Simulation summary

At the r²SCAN level, CaCdF4 (P4/mmm, #123) ((1+1) SL) shows a formation energy of -3.37 eV/atom.